InSb (F-43m) with C on 1.56% of the Sb sites (2.3×10²⁰ cm⁻³), periodic array of neutral dopants, at the undoped r2SCAN+rVV10 lattice, no spin-orbit coupling
functional: r²SCAN
remark: the same calculation in HSE06 missed its lab check
rise of the absorption edge (undoped host with as many holes in rigid bands): 0.257 eV
optical effective mass (undoped host with as many holes in rigid bands): 0.364 m_e
unscreened plasma energy (undoped host with as many holes in rigid bands): 0.924 eV

Sn-doped InSb (F-43m, 9.0×10²⁰ cm⁻³, 6.25% of In sites substituted), without spin-orbit coupling, r2SCAN+rVV10 cell size and shape kept as before doping, periodically spaced neutral dopants
functional: LAK on r2SCAN geometries
remark: the same calculation in HSE06 missed its lab check
rise of the absorption edge (undoped host with as many electrons in rigid bands): 1.071 eV
optical effective mass (undoped host with as many electrons in rigid bands): 0.210 m_e
unscreened plasma energy (undoped host with as many electrons in rigid bands): 2.43 eV

Ca-doped InSb (F-43m, 4.5×10²⁰ cm⁻³, 3.12% of In sites substituted), without spin-orbit coupling, r2SCAN+rVV10 cell size and shape kept as before doping, periodically spaced neutral dopants
functional: HSE06 on r2SCAN geometries
remark: this method missed its lab check
rise of the absorption edge (undoped host with as many holes in rigid bands): 0.402 eV
optical effective mass (undoped host with as many holes in rigid bands): 0.370 m_e
unscreened plasma energy (undoped host with as many holes in rigid bands): 1.30 eV

GaAlAs2 (P-4m2) with Be on 12.5% of the Ga sites (1.4×10²¹ cm⁻³), ordered alloy, periodic array of neutral dopants, at the undoped r2SCAN lattice, no spin-orbit coupling
functional: HSE06 on r2SCAN geometries
remark: this method missed its lab check
rise of the absorption edge (undoped host with as many holes in rigid bands): 0.389 eV
optical effective mass (undoped host with as many holes in rigid bands): 0.494 m_e
unscreened plasma energy (undoped host with as many holes in rigid bands): 1.95 eV

crystalline InGaZnO4 (R3m) containing 7.7×10²⁰ cm⁻³ of substitutional W on 6.25% of the Ga positions, layered host with Ga and Zn in separate planes, neutral periodic dopants, undoped r2SCAN lattice kept, Wyckoff site symmetry 3m, no SOC
functional: r²SCAN
remark: the same calculation in HSE06 missed its lab check; another form is close in energy, and other methods may prefer it
rise of the absorption edge (undoped host with as many electrons in rigid bands): 1.005 eV
optical effective mass (undoped host with as many electrons in rigid bands): 0.391 m_e
unscreened plasma energy (undoped host with as many electrons in rigid bands): 1.64 eV

GaAlAs2 (P-4m2) with Si on 12.5% of the Ga sites (1.4×10²¹ cm⁻³), ordered alloy, periodic array of neutral dopants, at the undoped r2SCAN lattice, no spin-orbit coupling
functional: HSE06 on r2SCAN geometries
remark: this method missed its lab check
rise of the absorption edge (undoped host with as many electrons in rigid bands): 0.486 eV
optical effective mass (undoped host with as many electrons in rigid bands): 0.356 m_e
unscreened plasma energy (undoped host with as many electrons in rigid bands): 2.30 eV

fluorine-doped rutile GeO2 (P42/mnm), 2.08% O-site substitution, 1.5×10²¹ cm⁻³, periodically repeated neutral dopants, lattice constants fixed at the undoped r2SCAN values, no SOC
functional: HSE06 on r2SCAN geometries
remark: this method missed its lab check
rise of the absorption edge (undoped host with as many electrons in rigid bands): 1.543 eV
optical effective mass (undoped host with as many electrons in rigid bands): 0.471 m_e
unscreened plasma energy (undoped host with as many electrons in rigid bands): 2.09 eV

GaSb (F-43m) at 6.25% Ge occupancy of the Ga site (1.1×10²¹ Ge atoms per cm³), without spin-orbit coupling, r2SCAN+rVV10 cell size and shape kept as before doping, periodically spaced neutral dopants
functional: HSE06 on r2SCAN geometries
remark: this method missed its lab check
rise of the absorption edge (undoped host with as many electrons in rigid bands): 0.681 eV
optical effective mass (undoped host with as many electrons in rigid bands): 0.203 m_e
unscreened plasma energy (undoped host with as many electrons in rigid bands): 2.73 eV

GaSb (F-43m) with Ge on 1.56% of the Sb sites (2.7×10²⁰ cm⁻³), periodic array of neutral dopants, at the undoped r2SCAN+rVV10 lattice, no spin-orbit coupling
functional: TASK on r2SCAN geometries
remark: the same calculation in HSE06 missed its lab check
rise of the absorption edge (undoped host with as many holes in rigid bands): 0.322 eV
optical effective mass (undoped host with as many holes in rigid bands): 0.293 m_e
unscreened plasma energy (undoped host with as many holes in rigid bands): 1.14 eV

Zn2SnO4 (P4122) with Ti on 6.25% of the Zn sites (1.5×10²¹ cm⁻³), periodic array of neutral dopants, site beside 6 O, at the undoped r2SCAN lattice, site symmetry 2, no spin-orbit coupling
functional: HSE06 on r2SCAN geometries
remark: this method missed its lab check
rise of the absorption edge (undoped host with as many electrons in rigid bands): 1.384 eV
optical effective mass (undoped host with as many electrons in rigid bands): 0.454 m_e
unscreened plasma energy (undoped host with as many electrons in rigid bands): 2.17 eV

InP (F-43m) with Hg on 1.56% of the In sites (3.1×10²⁰ cm⁻³), periodic array of neutral dopants, at the undoped r2SCAN+rVV10 lattice, no spin-orbit coupling
functional: r²SCAN
remark: the same calculation in HSE06 missed its lab check
rise of the absorption edge: 0.146 eV
optical effective mass of the holes: 0.528 m_e
unscreened plasma energy: 0.894 eV

Mo:MgZnO2 (Pmc2₁) at [Mo] = 6.6×10²⁰ cm⁻³, i.e. 3.12% of the Mg sites, ordered alloy, periodic array of neutral dopants, at the undoped r2SCAN lattice, site symmetry 1, no spin-orbit coupling
functional: TASK on r2SCAN geometries
remark: the same calculation in HSE06 missed its lab check; another form is close in energy, and other methods may prefer it; dopant states pin the Fermi level, so the carrier count is an estimate
rise of the absorption edge (undoped host with as many electrons in rigid bands): 0.500 eV
optical effective mass (undoped host with as many electrons in rigid bands): 0.427 m_e
unscreened plasma energy (undoped host with as many electrons in rigid bands): 1.10 eV

GaSb (F-43m) at 6.25% S occupancy of the Sb site (1.1×10²¹ S atoms per cm³), without spin-orbit coupling, r2SCAN+rVV10 cell size and shape kept as before doping, periodically spaced neutral dopants
functional: HSE06 on r2SCAN geometries
remark: this method missed its lab check; the sampled k-points may miss some valleys
rise of the absorption edge (undoped host with as many electrons in jellium): 0.650 eV
optical effective mass (undoped host with as many electrons in jellium): 0.201 m_e
unscreened plasma energy (undoped host with as many electrons in jellium): 2.75 eV

ZnSe (F-43m) with N on 3.12% of the Se sites (6.9×10²⁰ cm⁻³), periodic array of neutral dopants, at the undoped r2SCAN lattice, no spin-orbit coupling
functional: LAK on r2SCAN geometries
remark: the same calculation in HSE06 missed its lab check
rise of the absorption edge (undoped host with as many holes in rigid bands): 0.270 eV
optical effective mass (undoped host with as many holes in rigid bands): 0.718 m_e
unscreened plasma energy (undoped host with as many holes in rigid bands): 1.15 eV

Mg-doped Ge (Fd-3m, 3.4×10²⁰ cm⁻³, 0.781 at.% substitutional Mg), periodic dopants in charge state q = 0, undoped lattice parameters from r2SCAN, w/o SOC, CB edge taken as Ec(L)
functional: LAK on r2SCAN geometries
remark: the same calculation in HSE06 missed its lab check
rise of the absorption edge (undoped host with as many holes in rigid bands): 0.589 eV
optical effective mass (undoped host with as many holes in rigid bands): 0.296 m_e
unscreened plasma energy (undoped host with as many holes in rigid bands): 1.78 eV

ZnO (P63mc) with Ta on 1.39% of the Zn sites (5.9×10²⁰ cm⁻³), periodic array of neutral dopants, at the undoped r2SCAN lattice, site symmetry 3m, no spin-orbit coupling
functional: r²SCAN
remark: the same calculation in HSE06 missed its lab check; another form is close in energy, and other methods may prefer it
rise of the absorption edge (undoped host with as many electrons in rigid bands): 0.956 eV
optical effective mass (undoped host with as many electrons in rigid bands): 0.395 m_e
unscreened plasma energy (undoped host with as many electrons in rigid bands): 1.43 eV

GaAlAs2 (P-4m2) with Se on 6.25% of the As sites (1.4×10²¹ cm⁻³), ordered alloy, periodic array of neutral dopants, at the undoped r2SCAN lattice, no spin-orbit coupling
functional: r²SCAN
remark: the same calculation in HSE06 missed its lab check; the sampled k-points may miss some valleys
rise of the absorption edge (undoped host with as many electrons in jellium): 0.495 eV
optical effective mass (undoped host with as many electrons in jellium): 0.365 m_e
unscreened plasma energy (undoped host with as many electrons in jellium): 2.27 eV

GaSb (F-43m) with Ge on 3.12% of the Sb sites (5.5×10²⁰ cm⁻³), periodic array of neutral dopants, at the undoped r2SCAN+rVV10 lattice, no spin-orbit coupling
functional: TASK on r2SCAN geometries
remark: the same calculation in HSE06 missed its lab check
rise of the absorption edge (undoped host with as many holes in rigid bands): 0.504 eV
optical effective mass (undoped host with as many holes in rigid bands): 0.306 m_e
unscreened plasma energy (undoped host with as many holes in rigid bands): 1.57 eV

GaSb (F-43m) at 6.25% C occupancy of the Sb site (1.1×10²¹ C atoms per cm³), without spin-orbit coupling, r2SCAN+rVV10 cell size and shape kept as before doping, periodically spaced neutral dopants
functional: TASK on r2SCAN geometries
remark: the same calculation in HSE06 missed its lab check
rise of the absorption edge: 0.174 eV
optical effective mass of the holes: 0.356 m_e
unscreened plasma energy: 2.06 eV

MgZnO2, Pmc2₁ phase, with 3.12% of O replaced by H (1.3 × 10^21 cm^-3), ordered alloy, periodic array of neutral dopants, site beside 2 Mg and 2 Zn, at the undoped r2SCAN lattice, site symmetry m, no spin-orbit coupling
functional: LAK on r2SCAN geometries
remark: the same calculation in HSE06 missed its lab check; another form is close in energy, and other methods may prefer it
rise of the absorption edge (undoped host with as many electrons in rigid bands): 1.094 eV
optical effective mass (undoped host with as many electrons in rigid bands): 0.505 m_e
unscreened plasma energy (undoped host with as many electrons in rigid bands): 1.90 eV

ZnSe (F-43m) with I on 3.12% of the Se sites (6.9×10²⁰ cm⁻³), periodic array of neutral dopants, at the undoped r2SCAN lattice, no spin-orbit coupling
functional: LAK on r2SCAN geometries
remark: the same calculation in HSE06 missed its lab check; the sampled k-points may miss some valleys
rise of the absorption edge (undoped host with as many electrons in jellium): 1.192 eV
optical effective mass (undoped host with as many electrons in jellium): 0.400 m_e
unscreened plasma energy (undoped host with as many electrons in jellium): 1.54 eV

γ-polytype InSe (R3m) where P occupies 6.25% of the Se sites, dopant density 1.1 × 10²¹ cm⁻³, no SOC, bulk layered, periodic neutral dopants at the undoped r2SCAN+rVV10 lattice constants, 3m site beside 3 In, lower half of the layer in z
functional: LAK on r2SCAN+rVV10 geometries
remark: the same calculation in HSE06 missed its lab check; another form is close in energy, and other methods may prefer it
rise of the absorption edge: 0.615 eV

heavily titanium-doped GaN (P63mc, 2.78% of the gallium replaced, 1.2×10²¹ dopant atoms/cm³), neutral dopants repeated periodically, r2SCAN lattice constants of the undoped host, site symmetry m (Cs), SOC neglected
functional: TASK on r2SCAN geometries
remark: the same calculation in HSE06 missed its lab check; another form is close in energy, and other methods may prefer it; dopant states pin the Fermi level, so the carrier count is an estimate
rise of the absorption edge (undoped host with as many electrons in rigid bands): 0.316 eV
optical effective mass (undoped host with as many electrons in rigid bands): 0.246 m_e
unscreened plasma energy (undoped host with as many electrons in rigid bands): 0.641 eV

ZnTe (F-43m) at 6.25% Cu occupancy of the Zn site (1.1×10²¹ Cu atoms per cm³), without spin-orbit coupling, r2SCAN+rVV10 cell size and shape kept as before doping, periodically spaced neutral dopants
functional: TASK on r2SCAN geometries
remark: the same calculation in HSE06 missed its lab check
rise of the absorption edge (undoped host with as many holes in rigid bands): 0.452 eV
optical effective mass (undoped host with as many holes in rigid bands): 0.537 m_e
unscreened plasma energy (undoped host with as many holes in rigid bands): 1.69 eV